Q: What does DFT-LDA give for NiCu$_2$ [Cmcm, no. 63]?
A: The formation energy is 0.03 eV per atom.